Computed values

At the PBEsol level, B substituting for C (BC) (site 2 of 2) in 4H-SiC (on 1 of 16 sublattice sites) shows a lattice parameter a of 3.087 Å, a lattice parameter c of 10.17 Å, a doped-site bond distance d_avg, averaged over the 4 nearest neighbours of 1.946 Å and a relative change in volume per atom of 1.356 %.
At the PBE0@PBE level, a (100)-oriented cristobalite-type AlPO4 surface (#82) (t_film = 7.6 Å) shows a CBM depth below vacuum of 3.91 eV.
At the r²SCAN+D4 level, a sheet of BiSb3Se3Te3 (#8) (1-layer slab) shows a computed energy gap of 0.53 eV.
At the PBEsol level, Zr2N (P42/mnm) shows a lattice parameter a of 5.371 Å and a lattice parameter c of 3.275 Å.
According to PBEsol, the (100) surface of Ca4Bi2O (I4/mmm) (9.4 Å film) has a CBM depth below vacuum of 2.82 eV.
At the PBE level, δ′-Ti2N (#141) shows a lattice parameter a of 4.146 Å and a lattice parameter c of 8.872 Å. Experimentally, it has a = 4.149, c = 8.786 Å (δ).
At the LDA level, ordered W0.5Mo0.5STe (#6) (remark: doubtful: it includes the strain energy of another functional's geometry) shows an E_form of -0.60 eV per atom.
According to PBE, TiVO4 (#65) has an E_form of -2.66 eV per atom.